First-principles data

compound & space group & theory & result & expt. \\
\hline
Pd2OHF3 & P21 & DFT-r2SCAN & density 5.73 g/cm³; energy relative to competing phases 64 meV/atom; cohesive energy (E_coh) 3.47 eV per atom & - \\
chalcopyrite LiInSe2 & I-42d & DFT-r2SCAN & density 4.41 g/cm³; energy relative to competing phases -83 meV/atom; cohesive energy (E_coh) 3.31 eV per atom & LiInSe2 (orthorhombic, Pna21): density = 4.47 g/cm³ \\
IrMgBiNaO6 & P21 & DFT-r2SCAN & density 7.69 g/cm³; energy relative to competing phases -1 meV/atom; cohesive energy (E_coh) 4.46 eV per atom & - \\
CuCs4Cl5 & P-4m2 & r2SCAN+rVV10 & density 4.17 g/cm³; cohesive energy (E_coh) 3.37 eV per atom & - \\